{"compound": "free-standing (011) slab of polar orthorhombic (Pca21) HfO2 with 8 cation layers", "system": "c as polar axis, N and F replacing O on the (+) and (−) surfaces respectively, 1 each per 37 Å² cell", "method": "r2SCAN+rVV10", "remark": "not checked against measurements", "mean bond length of N bound to 4 cations (inside the film) [Å]": 2.13, "mean Bader charge of N bound to 4 cations (inside the film) [e]": -1.63}
{"compound": "free-standing (011) slab of polar orthorhombic (Pca21) Hf0.5Zr0.5O2 with 8 cation layers", "system": "polar axis c, Hf and Zr in alternate planes, with 1 × (3 O replaced by 2 N) on each face per 37 Å² cell", "method": "r2SCAN+rVV10", "remark": "not checked against measurements", "mean bond length of N bound to 4 cations (inside the film) [Å]": 2.14, "mean Bader charge of N bound to 4 cations (inside the film) [e]": -1.68}
{"compound": "freestanding (110)-oriented tetragonal ZrO2 (P42/nmc) thin film with a thickness of 6 cation layers", "system": "indexed with a = 3.6 Å, b = 3.6 Å, c = 5.2 Å, 1 × (3 O → 2 N) per face per 26 Å² cell", "method": "r2SCAN+rVV10", "remark": "not checked against measurements; it may have no barrier to the lower form; only metastable", "mean cation–N bond length for 4-coordinate N on the lower-vacuum-level side [angstrom]": 2.16, "average net charge from Bader partitioning for nitrogen bonded to 4 cations at the surface with the lower vacuum energy level [e]": -1.66, "mean cation–O bond length for 2-coordinate O on the lower-vacuum-level side [angstrom]": 2.03, "average net charge from Bader partitioning for oxygen bonded to 2 cations at the surface with the lower vacuum energy level [e]": -1.30, "mean cation–O bond length for 3-coordinate O on the lower-vacuum-level side [angstrom]": 2.13, "average net charge from Bader partitioning for oxygen bonded to 3 cations at the surface with the lower vacuum energy level [e]": -1.36}